Calculated properties

| crystal | space group | method | remark | ΔE_mix vs. Cm SrHfTa2O8 and Cm SrHfNb2O8 [meV atom⁻¹] |
|---|---|---|---|---|
| SrHfTaNbO8 | Cm | SevenNet-0+D3(BJ) (machine-learned potential) | doubtful: the cell and its end members may not have kept one structure | 0.915 |